First-principles data

HfO2, recoiling Hf atom, monoclinic baddeleyite structure, axes a < b < c, β = 99°, bonded to 7 O, 192-atom cell at 0 K, kicked along [-1 0.71 -0.52], 22° from pointing at a bonded neighbour, on a line that passes 0.8 Å from the O atom 4.9 Å ahead, one trajectory after a recoil of 32.6 eV
functional: r2SCAN
remark: not checked against measurements
excess energy of the relaxed damaged cell over the undamaged cell: 4.94 eV

diantimony tritelluride, primary knock-on tellurium atom, tetradymite structure, 6-fold coordinated by Sb, 140-atom supercell at 0 K, r2SCAN+rVV10 lattice constants, recoil ~3° from [0001] and 48° from a bond direction, impact parameter 2.4 Å with the Sb atom 2.1 Å ahead, single trajectory at 10.9 eV recoil energy
functional: PBEsol on r2SCAN geometries
remark: not checked against measurements
excess energy of the relaxed damaged cell over the undamaged cell: 3.28 eV

InGaAs₂, primary knock-on gallium atom, [-0.75 1 0.93] kick in CuAu-ordered zinc blende, 144-atom cell, T = 0 K, struck atom bonded to 4 As, 65° from the nearest bond, line passing 2.0 Å from the In atom 3.6 Å ahead
functional: r2SCAN molecular dynamics
remark: not checked against measurements
excess energy of the relaxed damaged cell over the undamaged cell following a recoil of 8.29 eV: 4.65 eV

boron nitride [F4̄3m], primary knock-on nitrogen atom, single 35.7 eV recoil along [-0.2 -1 -0.57] in a 184-atom cell at 0 K, 4-fold B coordination, launched 29° from the vector to a bonded neighbour, initial line of flight passing 0.8 Å from the B atom 1.4 Å ahead
functional: r2SCAN
remark: not checked against measurements
excess energy of the relaxed damaged cell over the undamaged cell: 14.61 eV

MoS2, recoiling Mo atom, 2H polytype, bonded to 6 S, 150-atom cell at 0 K, at r2SCAN+rVV10's lattice, kicked along [-1 0.52 0.48 0.11], 36° from pointing at a bonded neighbour, on a line that passes 0.9 Å from the Mo atom 3.0 Å ahead
functional: r2SCAN molecular dynamics
remark: not checked against measurements
excess energy of the relaxed damaged cell over the undamaged cell following a recoil of 35.7 eV: 8.67 eV

disilicon dinitride oxide, primary knock-on nitrogen atom, sinoite lattice with c < b < a, 3-fold Si-coordinated site, cell size 200 atoms, temperature 0 K, [0.71 -0.33 1] knock-on, 32° off the vector to a bonded neighbour, Si atom 1.4 Å ahead with a lateral offset of 0.9 Å, one simulation with 29.7 eV transferred to the struck atom
functional: HSE06 on r2SCAN geometries
remark: not checked against measurements
excess energy of the relaxed damaged cell over the undamaged cell: 10.00 eV

indium gallium zinc oxide, primary knock-on oxygen atom, layered Ga/Zn-ordered structure (b < a < c), PKA bonded to 2 Ga and 2 Zn, 182-atom supercell at 0 K, recoil along [0.54 1 0.46], 52° from aiming at a bonded neighbour, passing 1.1 Å from the In atom 4.6 Å ahead, one trajectory after a 14.3 eV recoil
functional: PBEsol on r2SCAN geometries
remark: not checked against measurements
excess energy of the relaxed damaged cell over the undamaged cell: 5.09 eV